DFT results

formula & space group & case & theory & remark & result \\
\hline
tantalum nitride TaN & P-6m2 & vacancy-assisted Hf migration, on Ta's site, paired with a vacancy of Ta & r2SCAN meta-GGA & not checked against measurements; activation energies built on it missed their lab check & in-plane migration barrier, (001) plane 3.91 eV; Em (3D), upper bound 4.12 eV; peak energy of the highest impurity–vacancy exchange step, measured from the most strongly bound impurity–vacancy pair 3.06 eV \\
cobalt silicide CoSi2 & Fm-3m & Re diffusing interstitially & r2SCAN meta-GGA & not checked against measurements & activation energy for migration in three dimensions 2.99 eV; dissolution energy of Re at the rate-limiting saddle point (reference: bulk rhenium) 3.52 eV \\
diffusion of the pair of substitutional Ag and a vacancy on Ni sites along the Σ5 (310)[001] symmetric tilt grain boundary in CsCl-type NiAl & - & - & r2SCAN meta-GGA & not checked against measurements; a path might leave an antisite behind; a lower path may exist & Em along [1-30] 4.01 eV; minimum migration barrier over directions, relative to the bulk value -0.57 eV; migration barrier in the easiest direction minus the bulk's, plus the segregation energy -2.14 eV \\
TaC & Fm-3m & Rh migration by the vacancy mechanism, on C's site, paired with a vacancy of C & optB86b-vdW on r2SCAN geometries & not checked against measurements; activation energies built on it missed their lab check & activation energy for migration in three dimensions 3.03 eV; peak energy of the highest impurity–vacancy exchange step, measured from the most strongly bound impurity–vacancy pair 2.21 eV \\
diffusion of the pair of substitutional S and a vacancy on Al sites in bulk CsCl-type RhAl & - & - & r2SCAN meta-GGA & not checked against measurements & energy barrier for migration 2.12 eV \\
tungsten nitride W2N & I41/amd & Fe diffusing interstitially & RPBE on r2SCAN geometries & not checked against measurements; the host's order may not be its lowest; a lower, disordered structure isn't counted & activation energy for migration in three dimensions 1.47 eV; dissolution energy of Fe at the rate-limiting saddle point (reference: bulk iron) 5.29 eV \\
NbB2 & P6/mmm & Li migration by the interstitial mechanism & r2SCAN meta-GGA & not checked against measurements; the ideal crystal is unstable in this method & in-plane migration barrier, (001) plane 0.38 eV; activation energy for migration in three dimensions 1.39 eV; dissolution energy of Li at the rate-limiting saddle point (reference: bulk lithium) 6.59 eV; relative energy of the true interstitial configuration, referenced to the most stable configuration with the atom on a host site 0.06 eV; Em for the direct interstitial mechanism, solute never residing on a host site 0.32 eV \\
diffusion of the interstitial F in bulk θ-CuAl2 & - & - & GGA-PBEsol & the same calculation in r2SCAN missed its lab check & energy barrier for migration 0.24 eV \\
diffusion of the interstitial F along the (112)[1-10] symmetric tilt grain boundary in C11b WSi2 & - & - & r2SCAN meta-GGA & not checked against measurements & Em along [1-10] 1.54 eV; Em along [11-1] 1.60 eV; minimum migration barrier over directions, relative to the bulk value 1.22 eV; migration barrier in the easiest direction minus the bulk's, plus the segregation energy -2.02 eV \\
diffusion of the interstitial C along the coincidence interface of IrAl(110) with Ta-terminated WC-type TaN(0001) & - & matched at 9:16 surface cells, rotated by 5.9°, TaN strained by -0.4% and -4.2% & r2SCAN meta-GGA & this method missed its lab check; an idealized interface & Em along [001] 2.43 eV; Em along [1-10] 2.43 eV; minimum migration barrier over directions, relative to the bulk value 2.20 eV; migration barrier in the easiest direction minus the bulk's, plus the segregation energy -2.01 eV \\
tantalum boride TaB2 & P6/mmm & Ru diffusing interstitially & RPBE on r2SCAN geometries & not checked against measurements & in-plane migration barrier, (001) plane 3.91 eV; Em (3D), upper bound 4.07 eV; dissolution energy of Ru at the rate-limiting saddle point (reference: bulk ruthenium) 9.82 eV; relative energy of the true interstitial configuration, referenced to the most stable configuration with the atom on a host site 3.71 eV; Em for the direct interstitial mechanism, solute never residing on a host site 0.20 eV \\
molybdenum nitride MoN & Pnma & vacancy-assisted Ge migration, on Mo's site, paired with a vacancy of Mo, axes b < c < a & RPBE on r2SCAN geometries & not checked against measurements; the perfect host can distort, which makes this less sure; a structure wasn't relaxed in its final electronic state; activation energies built on it missed their lab check & Em along [010] 2.65 eV; Em (3D), upper bound 3.16 eV; peak energy of the highest impurity–vacancy exchange step, measured from the most strongly bound impurity–vacancy pair 2.65 eV \\